Computed values

compound	space group	theory	formation energy [eV atom⁻¹]
Br6Cs2NaZr	No. 225	r²SCAN+rVV10	-1.8
Tl2HfI5Br	I4mm	r²SCAN+rVV10	-1.0
AgCd2PaO6	C2/m	r2SCAN meta-GGA	-1.8
Hf4AlAs	I422	r2SCAN meta-GGA	-0.7
AgCu3F12Na4	No. 204	r²SCAN+U	-2.2
Nb2NiRh	P4/mmm	r2SCAN meta-GGA	-0.3
La2Pt2Sb	No. 127	r2SCAN meta-GGA	-1.2
AlGa2Mg	No. 123	r2SCAN meta-GGA	0.0
Am2K3O6Sr	No. 12	r2SCAN meta-GGA	-2.6
InIr2Sc	No. 123	r2SCAN meta-GGA	-0.7
MnPa2S6Tl2	No. 12	r²SCAN+rVV10	-1.3
MoO6Rb2Se	No. 62	r2SCAN meta-GGA	-1.8